gas-phase dissociative electron attachment e⁻ + BBr3(NHMe2) → BBr3⁻ + HNMe2
functional: B2GP-PLYP-D3(BJ)//ωB97X-D3(BJ)
remark: not checked against measurements
thermodynamic threshold energy at 0 K: 0.62 eV

Si(110) with H termination away from the reaction site, reaction SiHCl3(g) → SiCl3* + H* (dissociative adsorption) at two top atoms that face each other across a trough (bare Si and bare Si), 1.25 nm² cell
functional: transition-state theory on HSE06-D3(BJ)//r²SCAN+rVV10
remark: r2SCAN+rVV10 missed its lab check on barriers
decadic logarithm of the rate per available site in 1/s, from the gas phase over the barrier, at 1 Torr and 400 °C: 3.7
decadic logarithm of the rate per available site in 1/s, from the gas phase over the barrier, at 1 Torr and 600 °C: 3.4
decadic logarithm of the rate per available site in 1/s, from the gas phase over the barrier, at 1 Torr and 800 °C: 3.2
decadic logarithm of the rate per available site in 1/s, from the gas phase over the barrier, at 1 Torr and 1000 °C: 3.2
log k (base 10, s⁻¹) referenced to the adsorbed state, T = 400 °C: 11.1
log k (base 10, s⁻¹) referenced to the adsorbed state, T = 600 °C: 11.4

OH-covered β-Ga2O3(010) (terminal hydroxyl density 5.8 nm⁻², bridging hydroxyl density 5.8 nm⁻²), surface Ga atom (bonded to 5 O, and to Cl of the adsorbate; 1.8 Å below the adsorbate-free surface's top heavy atom) beside reacted SiMe3Cl (split into C3H9Si (on O) and Cl (on Ga)), coverage 0.73 per nm²
functional: r²SCAN+rVV10
remark: other products may be lower
smallest bonded Ga–O distance: 1.91 Å
longest Ga–O bond length: 2.10 Å
surface–adsorbate Ga–Cl bond length: 2.49 Å

amorphous SiO2 with 4.1 F per nm², C atom (bonded to N and 3 C; one of 2 alike) of intact adsorbed Mo(NtBu)2(NMe2)2, coverage 0.69 per nm²
functional: PBEsol ΔSCF on r²SCAN+rVV10 geometries
remark: its lab check passed, but had no case like this; one small patch, and a learned potential made the glass; the surface is metastable, as it has a lower form
C 1s core ionization energy (relative to the vacuum level of the surface with no adsorbate, calibrated using one experimental peak): 291.83 eV